Simulation summary

When an aluminum atom occupying a zinc lattice site (site 2 of 2) in Cd<sub>2</sub>Zn<sub>3</sub>S<sub>5</sub> (C2) (1-in-9 replacement) is calculated with MACE-MPA-0 (machine-learned potential), the substitution energy E<sub>sub</sub> is -0.33 eV.
We ran BEEF-vdW on a vanadium atom occupying a tantalum lattice site in ZrTaS<sub>2</sub>Te<sub>2</sub> (P3m1) (1-in-4 replacement) (remark: doubtful: it includes the strain energy of another functional's geometry) and found that its substitution energy E<sub>sub</sub> is -0.29 eV.
We ran LDA on Os<sub>2</sub>O<sub>2</sub>BrCl<sub>3</sub> (C2) and found that its ΔE<sub>mix</sub> vs. Immm OsOCl<sub>2</sub> and Immm OsOBr<sub>2</sub> is 4.280 meV/atom.
We ran PBEsol on W substituting for Ta in NaBi2TaO6 (R3) (1 in 4) (remark: doubtful: differences from other cells or methods may come from unequal k-meshes, smearings or other settings) and found that its maximum site-projected spin moment is 0.330 Bohr magnetons.
We ran PBEsol on La<sub>2</sub>YIn<sub>3</sub>Te<sub>6</sub> (010) (C2/m) (6.7 Å slab) and found that its electron affinity χ is 3.49 eV.
When Cu<sub>2</sub>InGaSe<sub>2</sub>Te<sub>2</sub> (100) (C2) (5.9 Å slab) is calculated with PBEsol, the electron affinity χ is 3.92 eV.
We ran HSE06 on MnNi<sub>3</sub>Se<sub>4</sub> (P-43m) and found that its average DOS within approximately ±0.4 eV of the Fermi level is 0.453 states/eV per atom.
We ran HSE06 on Bi substituting for Se in FrLiHgSe2 (I-4m2) (1 in 10) (remark: doubtful: it includes the strain energy of another functional's geometry) and found that its substitution energy E<sub>sub</sub> is 2.22 eV.
When WMn<sub>2</sub>Si (110) (Fm-3m) (8.1 Å slab) is calculated with PBEsol, the theoretical electronic band gap is 0.00 eV.
We ran r²SCAN+D3(BJ) on a 2D sheet of PtSSe (C2/m) (thickness 1 layer) and found that its VBM depth below vacuum is 6.19 eV.
When a (100) thin film of CaNiPN (≈7-Å-thick layer with the outermost Ca substituted by Ba, indices in the ordered crystal's lattice basis) is calculated with PBEsol, the avg. NN distance r<sub>NN</sub> is 1.961 Å, the vertical distance between the top and bottom atoms is 5.945 Å and the distance from a substituent to the closest unsubstituted atom of the slab is 2.518 Å.
We ran r2SCAN on InAl<sub>2</sub>N<sub>3</sub> (Imm2) and found that its theoretical maximum gap around the Fermi energy is 2.188 eV and its theoretical energy gap between occupied and unoccupied states is 2.188 eV.
When CdSbP (C2) is calculated with r2SCAN, the average volume per atom is 26.9 Å³/atom.
When MAX-phase Zr<sub>2</sub>InN is calculated with r2SCAN, the average volume per atom is 17.5 Å³/atom.
When a neutral Hf vacancy in Hf2CSe (P63/mmc) (32-atom cell) is calculated with WC, the average DOS within approximately ±0.4 eV of the Fermi level is 0.231 states/eV per atom.
When YCuSb<sub>2</sub> (100) (P4/nmm) (6.4 Å slab) is calculated with rev-vdW-DF2 (remark: doubtful: it includes the strain energy of another functional's geometry), the γ<sub>surf</sub> is 1.06 J/m^2.
We ran PBEsol on a manganese atom occupying an iron lattice site (site 2 of 2) in CaFe<sub>2</sub>BiO<sub>6</sub> (R3) (1-in-8 replacement) and found that its average DOS within approximately ±0.4 eV of the Fermi level is 0.423 states/eV per atom, its near-E<sub>F</sub> spin polarization is -43.97 %, its cell spin magnetic moment is 25.24 Bohr magnetons and its maximum site-projected spin moment is 2.728 Bohr magnetons.
When Co<sub>5</sub>Pd<sub>2</sub> (C2/m) is calculated with HSE06, the theoretical electronic band gap is 0.00 eV.
When a titanium atom occupying a molybdenum lattice site in 2H-molybdenum ditelluride (P6<sub>3</sub>/mmc) (1-in-8 replacement) is calculated with r²SCAN+rVV10, the substitution energy E<sub>sub</sub> is -0.62 eV.
We ran PET-MAD-S 1.6+D3(BJ) (machine-learned potential) on FrAgSnCl<sub>5</sub>F (P1) (remark: doubtful: it relaxed to a cell whose proportions differ from the given one's by over 8%) and found that its transverse wave speed c<sub>T</sub> in a polycrystalline solid is 1.253 km s⁻¹ and its elastic Debye temperature θ<sub>D</sub> is 136.6 K.
We ran HSE06 on Na<sub>4</sub>LiI<sub>5</sub> (Immm) and found that its lattice parameter a is 4.498 Å, its b is 6.423 Å, its unit cell dimension c is 22.65 Å, its theoretical density is 3.723 g/cm³, its avg. NN distance r<sub>NN</sub> is 3.158 Å and its smallest interatomic separation is 3.071 Å.
When Pb<sub>2</sub>CdSn<sub>2</sub>S<sub>5</sub> (R-3m) is calculated with r2SCAN (remark: doubtful), the electron band mass is 0.30 m_e.
When Al<sub>2</sub>Si<sub>2</sub>O<sub>7</sub> (010) (C2/m) (12.2 Å slab) is calculated with HSE06, the avg. NN distance r<sub>NN</sub> is 1.662 Å, the slab thickness d between the centres of the outermost atoms is 10.86 Å and the smallest interatomic separation is 1.599 Å.
We ran LDA on ZrSe2I2 (C2/m) and found that its electron band mass is 0.91 m_e.